* C$_{40}$H$_{24}$CuN$_6$O$_6$ [P-1]: r²SCAN+rVV10 valence band effective density of states N$_v$ at 300 K 2e+20 per cm³, energy separation to the next valence band of the same spin 0.00 eV, magnitude of the VBM offset between spin channels 0.08 eV
* Y2Pt6Ga [C2/m]: r²SCAN absorptive part of the interband relative permittivity at 0.5 eV 47, absorptive part of the interband relative permittivity at 0.75 eV 29, absorptive part of the interband relative permittivity at 1 eV 30, absorptive part of the interband relative permittivity at 1.25 eV 29, absorptive part of the interband relative permittivity at 1.5 eV 32, absorptive part of the interband relative permittivity at 2 eV 25
* PbIn$_2$I$_2$Cl$_2$ [C2/m]: r²SCAN+rVV10 calculated smallest direct gap 1.66 eV, calculated band gap including spin-orbit coupling 1.37 eV
* ErCrTeO$_6$ [P-31c]: HSE (remark: 4f moments left out) largest absolute integrated magnetization in any Cr atomic sphere 2.45 μ_B